Computed values

Q: What does scalar-relativistic ωB97M-V give for an isolated neutral Y–Cd atom pair (lowest state identified, spin-unrestricted SCF) (remark: unlike r2SCAN's)?
A: The net number of unpaired spins (0.4 Å apart) is 1, the net number of unpaired spins (0.6 Å apart) is 3, the net number of unpaired spins (0.8 Å apart) is 1, the net number of unpaired spins (0.9 Å apart) is 1, the net number of unpaired spins (2.4 Å apart) is 1 and the net number of unpaired spins (2.6 Å apart) is 1.

Task: estimate the r2SCAN+rVV10 result for the band of the symmetric N-H stretch of weakly hydrogen-bonded NH2 bonded to Si (one mode per cell) at the reacting site after the step N-H* + SiMe3(NMe2) → N-SiMe3* + HNMe2 on Si(100)-(2×1):H,NH₂ (one of each per dimer, NH₂ at the same end of every dimer in a row) (in-plane cell area of 1.2 nm²) (remark: the product may have lower forms).
Answer: mean length of the stretching bonds 1.013 Å, Cartesian force constant between the bond's two atoms (along the bond) 41.3 eV/Å² and hydrogen-bond length from H to C 2.49 Å

Task: estimate the ωB97M-V//ωB97X-D3(BJ) result for the dissociation of RhO⁻ into Rh and O⁻ in the gas phase (remark: not checked against measurements; unsure, as CCSD(T) disagrees; may be wrong, to judge by measurements; a ground state's spin is unsure; an atom's spin-orbit lowering may be too small).
Answer: dissociation energy at 0 K 3.78 eV

Q: What does rev-vdW-DF2 give for Al(CH3)ClF adsorbed on Al-terminated Al3Ta(110) (remark: this method missed its lab check)?
A: The adsorption energy (negative if bound) is -2.05 eV and the formation energy (against Al(s), CH4(g), HCl(g), HF(g) and H2(g)) is -3.84 eV.

Task: estimate the HSE06 ΔSCF on r2SCAN+rVV10 geometries result for a surface Al atom (bonded to 3 O, and to O of the adsorbate; 0.2 Å above the adsorbate-free surface's top heavy atom) beside reacted SiMe3(OMe) (split into C3H9OSi (on Al and O) and CH3 (on Al)) on clean α-Al₂O₃(0001) (surface coverage 0.73 nm⁻²) (remark: its lab check passed, but had no case like this; its calibration, in a metal, may not carry over; other products may be lower).
Answer: core-level Al 2p3/2 binding energy (from the vacuum level of the adsorbate-free surface, calibrated to one measured line) 78.45 eV

Q: What does r2SCAN+rVV10 give for a vacuum-separated HfO₂ (210) slab containing 8 cation planes and constructed from the antipolar orthorhombic structure (space group Pbca) (indices based on a 10.0 × 5.2 × 5.0 Å unit cell, bare surfaces) (remark: the same calculation in HSE06 missed its lab check; the k-mesh can miss a band edge)?
A: The ionisation energy (from the bulk band edge, mean of both faces) is 6.39 eV.

Task: estimate the r²SCAN result for F-43m 3C-SiC with 1.56% B occupancy of the C site (7.6×10²⁰ cm⁻³) (periodic dopants in the neutral charge state, lattice vectors of the r2SCAN-relaxed undoped host, spin-orbit effects omitted) (remark: not checked against measurements; its carriers are neither clearly free nor bound).
Answer: magnetic moment per dopant 0.85 μB, magnetic moment on B 0.12 μB and magnetic moment on B's neighbors 0.08 μB

Task: estimate the PBE0-D3(BJ)//ωB97X-D3(BJ) result for gaseous GeH2(OMe2) (name: (dimethyl ether)dihydridogermanium) (remark: not checked against measurements).
Answer: vertical ionization energy 7.98 eV, adiabatic ionization energy 7.27 eV, adiabatic electron affinity (the anion is in loosely held pieces) 0.70 eV and anion vertical detachment energy (the anion is in loosely held pieces) 1.36 eV

Q: What does scalar-relativistic r2SCAN give for an isolated pair of neutral O and Zn atoms (lowest electronic state found, the interaction energy over the bare nuclei's repulsion) (remark: not checked against measurements)?
A: The screening function (0.4 Å apart) is 0.107, the screening function (0.45 Å apart) is 0.0840, the screening function (0.5 Å apart) is 0.0665, the screening function (0.6 Å apart) is 0.0430, the screening function (0.7 Å apart) is 0.0289 and the screening function (0.8 Å apart) is 0.0196.

Task: estimate the HISS result for the point defect S_Ge in Ge-I (spin-polarized, total moment 1 μB at charge state +1 and 0 μB at charge state 0) (remark: it has rearranged away from the named sites; such values missed their lab check).
Answer: vertical emission energy if radiative (electron capture at charge +1) 0.24 eV, vertical photoionization energy (electron release from charge 0) 1.04 eV and vertical photoionization energy (hole release from charge +1) 0.82 eV

Task: estimate the HSE result for the point defect Pt_Al in wurtzite AlN (ground-state structure at each charge state q) (remark: a doubtful electronic state; not checked against measurements).
Answer: transition level above the valence band top at a hydrostatic volume change of -1.5% (0/-1) 2.864 eV, transition level above the valence band top at a hydrostatic volume change of +1.5% (0/-1) 2.820 eV, transition level above the valence band top at +2% biaxial strain in the (001) plane (0/-1) 2.534 eV, transition level above the valence band top at -1% strain under uniaxial stress along [100] in the most favourable orientation (0/-1) 2.865 eV and transition level above the valence band top at +1% strain under uniaxial stress along [100] in the most favourable orientation (0/-1) 2.752 eV

Q: What does r2SCAN+rVV10 give for hafnium-doped wurtzite Al₀.₇₅Sc₀.₂₅N (6.25% of the cation sites) with 2.08% compensating cation vacancies ((0001) film, +2% epitaxial strain, one Al₃₂Sc₁₂Hf₃N₄₈ SQS supercell) (remark: not checked against measurements)?
A: The longitudinal sound speed along c at open circuit is 8.00 km/s.